When B2 TiCo in Pm-3m is calculated with r2SCAN, the magnetic moment per atom is 0.45 μ_B/atom. When Mn2Al3Si in P4mm is calculated with r2SCAN (remark: the magnetic order is undecided), the magnetic moment per atom is 0.00 μ_B/atom. When trigonal Sc5Mg12Al in No. 157 is calculated with r2SCAN (remark: the magnetic order is undecided), the magnetic moment per atom is 0.00 μ_B/atom. When hexagonal KXe34F in No. 187 is calculated with rev-vdW-DF2, the magnetic moment per atom is 0.00 μ_B/atom. When hexagonal W2OsN in No. 194 is calculated with r2SCAN, the magnetic moment per atom is 0.00 μ_B/atom. When Ni2In-type CaF2 is calculated with r2SCAN, the magnetic moment per atom is 0.00 μ_B/atom. When hexagonal Pr4Y3Ni3 in No. 186 is calculated with r2SCAN (remark: 4f moments left out), the magnetic moment per atom is 0.00 μ_B/atom. We ran r2SCAN on rhombohedral Pb4Ir3WO14 in No. 166 and found that its magnetic moment per atom is 0.07 μ_B/atom. When ZrSi7 in Cmcm is calculated with r2SCAN, the magnetic moment per atom is 0.00 μ_B/atom. When rhombohedral IrIn8Ga24P31 in No. 160 is calculated with r2SCANh, the magnetic moment per atom is 0.00 μ_B/atom. We ran r2SCAN on orthorhombic Sc7Pd39BeSn8Si in No. 44 and found that its magnetic moment per atom is 0.00 μ_B/atom. We ran r2SCAN on rhombohedral NaCa4Ag2Te6 in No. 166 and found that its magnetic moment per atom is 0.00 μ_B/atom. We ran HSE06 on In4Sn3O12 in P-1 and found that its magnetic moment per atom is 0.00 μ_B/atom. When olivine-type BeAl2O4 is calculated with r2SCAN, the magnetic moment per atom is 0.00 μ_B/atom. We ran r2SCAN on MnNiGa2 in C2/m and found that its magnetic moment per atom is 0.00 μ_B/atom. When arsenopyrite-type RuSbTe in No. 14 is calculated with r2SCAN+rVV10, the magnetic moment per atom is 0.00 μ_B/atom. We ran r2SCAN+U+rVV10 on monoclinic NaNi2AlO6 in No. 9 and found that its magnetic moment per atom is 0.00 μ_B/atom. When Fe6Ni16Si7 G-phase is calculated with r2SCAN, the magnetic moment per atom is 0.78 μ_B/atom. When rhombohedral GaN in No. 148 is calculated with HSE06, the magnetic moment per atom is 0.00 μ_B/atom. We ran r2SCAN on hexagonal Mg2Zn in No. 194 and found that its magnetic moment per atom is 0.00 μ_B/atom. When tetragonal Hf3MnHg2 in No. 129 is calculated with r2SCAN, the magnetic moment per atom is 0.00 μ_B/atom. When h-W2N3 is calculated with r2SCAN+rVV10, the magnetic moment per atom is 0.00 μ_B/atom. We ran r2SCAN on Sr5LaV2O7N3 in P21 and found that its magnetic moment per atom is 0.00 μ_B/atom. When rhombohedral Fe2Co2NiAl5 in No. 166 is calculated with r2SCAN (remark: the magnetic order is undecided), the magnetic moment per atom is 0.00 μ_B/atom. We ran PBEsol on BaSc4Ti22Tc24 in P4/mmm and found that its magnetic moment per atom is 0.00 μ_B/atom. We ran r2SCAN+U on HfV9O25 in P-1 (remark: the magnetic order is undecided) and found that its magnetic moment per atom is 0.03 μ_B/atom. We ran r2SCAN+rVV10 on rhombohedral LiSn2Te3 in No. 166 and found that its magnetic moment per atom is 0.00 μ_B/atom. We ran r2SCAN on tetragonal Ba2LaCu2TaO9 in No. 123 and found that its magnetic moment per atom is 0.00 μ_B/atom. When skutterudite Sn3Ir2Se3 is calculated with r2SCAN+rVV10, the magnetic moment per atom is 0.00 μ_B/atom. When tetragonal Ni10Cu2Zn4N3 in No. 139 is calculated with r2SCAN, the magnetic moment per atom is 0.00 μ_B/atom. When LiScGeO4 in P4122 is calculated with r2SCAN, the magnetic moment per atom is 0.00 μ_B/atom. We ran r2SCAN on cubic Mg(OH)2 in No. 227 and found that its magnetic moment per atom is 0.00 μ_B/atom.